First-principles data

## As2 Cd1 Ge1 K1 (P-1)
r2SCAN+rVV10 results
hole effective mass m<sub>h</sub>* at 11° from the (001) normal: 0.37 m₀
hole mass m<sub>h</sub> at 3° off the b-axis: 1.7 m₀
effective mass of holes at 2° to the bc-plane normal: 36 m₀

## Na7O2BrCl2 (I4/mmm)
r2SCAN meta-GGA results
valence-band hole effective mass within the ab plane: 4.0 m₀

## ordered Rb<sub>0.5</sub>K<sub>0.5</sub>LiS (P4mm)
r2SCAN meta-GGA results
valence-band hole effective mass within the ab plane: 1.1 m₀
hole effective mass along [001]: 11 m₀

## TaVFe2Sb2 (Pm)
r2SCAN meta-GGA results
effective hole mass along a direction 3° from the a axis: 0.78 m₀
m*<sub>h</sub>,b: 1.2 m₀
hole effective mass m<sub>h</sub>* at 3° from the (001) normal: 1.5 m₀

## InMgCsAs<sub>2</sub> (C2/m)
r2SCAN+rVV10 results
effective hole mass along a direction 2° from the a axis: 0.60 m₀
m*<sub>h</sub>,b: 0.88 m₀
hole effective mass m<sub>h</sub>* at 2° from the (001) normal: 6.0 m₀

## Na2CuNbS4 (P-42m)
r2SCAN+rVV10 results
valence-band hole effective mass within the ab plane: 16 m₀
hole effective mass along [001]: 1.5 m₀

## CdNa<sub>4</sub>Ge<sub>2</sub>Se<sub>6</sub> (C2)
r2SCAN meta-GGA results
m*<sub>h</sub>,b: 2.0 m₀
hole mass 9° off [10−1]: 2.8 m₀
hole mass 3° off [101]: 3.0 m₀

## YGdO<sub>3</sub> (Pnma)
r2SCAN meta-GGA results
m*<sub>h</sub>,b: 3.2 m₀
effective mass of holes in the a direction: 5.1 m₀
hole effective mass along [001]: 5.2 m₀

## Ca<sub>2</sub>KCs<sub>2</sub>Br<sub>7</sub> (I4/mmm)
r2SCAN+rVV10 results
valence-band hole effective mass within the ab plane: 3.4 m₀
hole effective mass along [001]: 20 m₀

## Ba3Cu2Sc2O5S2 (I4/mmm)
r2SCAN meta-GGA results
valence-band hole effective mass within the ab plane: 0.90 m₀

## MoWBiNaO<sub>8</sub> (I-4)
r2SCAN meta-GGA results
valence-band hole effective mass within the ab plane: 1.1 m₀

## NO<sub>2</sub>RhF<sub>6</sub> (P2/m)
r2SCAN+rVV10 results
effective mass of holes in the a direction: 23 m₀
m*<sub>h</sub>,b: 49 m₀

## C30H26CuN4O4 (P-1)
r2SCAN+rVV10 results
hole mass m<sub>h</sub> at 7° off the b-axis: 17 m₀

## Ca5Cr3O12Cl (P63)
r2SCAN+U results
valence-band hole effective mass within the ab plane: 45 m₀
hole effective mass along [001]: 5.2 m₀

## Ba<sub>2</sub>SiSe<sub>4</sub> (Pnma)
r2SCAN+rVV10 results
m*<sub>h</sub>,b: 0.75 m₀
hole effective mass along [001]: 1.1 m₀
effective mass of holes in the a direction: 1.9 m₀

## Ac1 F4 Rb1 (P4/mmm)
r2SCAN meta-GGA results
valence-band hole effective mass within the ab plane: 3.1 m₀